First-principles data

Calculations on a single Mn adatom at a close-packed step of Pt(100) with RPBE (remark: the same calculation in r2SCAN+rVV10 missed its lab check on barriers) yield a hopping activation energy on the upper side of the step, on the terrace of 0.813 eV, an energy barrier for hops parallel to the step, at its lower edge of 0.547 eV, a hopping barrier for interlayer transport down the step, measured from the upper-edge site of 0.865 eV, an ES barrier for descent by hopping, E_saddle(step) − E_saddle(terrace) of 0.178 eV, an E_a for step descent by exchange (initial state at the upper step edge) of 0.670 eV and an ESB for descent by exchange (descent transition state relative to terrace transition state) of -0.018 eV.
With r²SCAN+rVV10, we obtain for a single Pd adatom at a close-packed step of Ni(100) (remark: this method missed its lab check on barriers) a hopping activation energy on the upper side of the step, on the terrace of 0.753 eV, an energy barrier for hops parallel to the step, at its lower edge of 0.396 eV, a hopping barrier for interlayer transport down the step, measured from the upper-edge site of 1.322 eV, an ES barrier for descent by hopping, E_saddle(step) − E_saddle(terrace) of 0.569 eV, an E_a for step descent by exchange (initial state at the upper step edge) of 0.975 eV and an ESB for descent by exchange (descent transition state relative to terrace transition state) of 0.222 eV.
With r²SCAN+rVV10, we obtain for one Sb adatom at the triangular-microfaceted B step of the Pd(111) surface (remark: this method missed its lab check on barriers; the slab's magnetism may be an artefact) a hopping activation energy on the upper side of the step, on the terrace of 0.132 eV, an energy barrier for hops parallel to the step, at its lower edge of 0.623 eV, an E_a for step descent by exchange (initial state at the upper step edge) of 0.046 eV and an ESB for descent by exchange (descent transition state relative to terrace transition state) of 0.095 eV.